Calculated properties

1. amorphous SiOCN network in which 11% of the atoms are hydrogen (simulation cell Si₄₀O₄₀N₁₈C₁₀H₁₄), reaction Si-C + CH3OH → Si-OCH3 + H-C of one molecule with one Si-C bond, at one 1.91 Å bond picked for a low transition state, with the attacked Si bonded to 1 O and 3 C, and the leaving C to 4 Si at angles of 106°, 107° and 122° to the bond, before the molecule comes: r²SCAN+rVV10 (remark: the glass is a bond-switching model) Bader charge of the attacked Si 2.88 e, Bader charge of the leaving C -2.78 e